Simulation summary

compound, space group, system, method, result
AlH3, Cmcm, "Zn_Al (site 1 of 2), 1 in 18", PBEsol, substitution energy 2.66 eV
Hg6MgTe7, Cm, -, HSEsol, calculated gap between filled and empty levels 0.065 eV